{"formula": "Cl4 H1 Na5", "sg": "I4/mmm, No. 139", "xc": "DFT-r2SCAN", "E_f [eV/atom]": -1.71}